Computed values

Q: What does PBEsol + Boltzmann transport with a constant mean free path give for ZnIr₂B₂ in I4/mmm (geometry optimized at the r²SCAN level) (remark: the same calculation in r2SCAN missed its lab check; so anisotropic that a polycrystal's value can lie far from the mean)?
A: The single-band carrier concentration at 295 K from the absolute value of the mean R$_{H}$ is 1.04 ×10²² cm⁻³ and the μ$_{Hall}$/ℓ (T = 295 K, MFP ℓ in nm) is 1.76 cm² V⁻¹ s⁻¹.